Simulation summary

Formula & Space group & System & Theory & Remark & Result \\
\hline
TaTe2 & P63/mmc, No. 194 & sheet, layer number N = 1 & optB88-vdW & - & density of electronic states g(E) within roughly 0.2 eV on either side of the Fermi level 0.692 states/eV per atom \\
LiAg2Cd & P4/mmm & (110) surface, 4.5 Å film & PBE+D3(BJ) & - & density of electronic states g(E) within roughly 0.2 eV on either side of the Fermi level 0.448 states/eV per atom \\
TiAl2 & Cmmm, No. 65 & - & DFT-PBE & - & density of electronic states g(E) within roughly 0.2 eV on either side of the Fermi level 0.448 states/eV per atom \\
γ′-TaCo3 & - & (111) surface, film thickness 4.1 Å & DFT (LDA) & - & density of electronic states g(E) within roughly 0.2 eV on either side of the Fermi level 1.922 states/eV per atom \\
OsRhAl2 & Fm-3m, No. 225 & - & r2SCAN+SOC & - & density of electronic states g(E) within roughly 0.2 eV on either side of the Fermi level 0.275 states/eV per atom; average band velocity magnitude at EF 8.319 10⁵ m/s \\
Lu2Pd2In & P4/mbm, No. 127 & - & DFT-PBEsol & doubtful: the k-mesh, or the interpolation on it, may be too coarse & density of electronic states g(E) within roughly 0.2 eV on either side of the Fermi level 0.564 states/eV per atom \\
MoPt2 & Immm, No. 71 & (001) surface, film thickness 4.1 Å & DFT-PBEsol & - & density of electronic states g(E) within roughly 0.2 eV on either side of the Fermi level 1.881 states/eV per atom \\
HfMoN2 & P-6m2, No. 187 & - & DFT-PBEsol & - & density of electronic states g(E) within roughly 0.2 eV on either side of the Fermi level 0.616 states/eV per atom; average band velocity magnitude at EF 2.883 10⁵ m/s; Hill shear modulus 130.9 GPa; Hill Young's modulus EH 344.8 GPa; elastic modulus C11 505.1 GPa; elastic modulus C12 205.3 GPa \\